Within HSE06, Au₂K₂ICl₃ in Cm, No. 8 is found to have a mh* (harmonic average over directions) of 2.583 m_e.
Within HSE06, AlY in Cmcm, No. 63 (remark: doubtful: it relaxed to a cell whose proportions differ from the given one's by over 8%) is found to have an average volume per atom of 25 A^3/atom.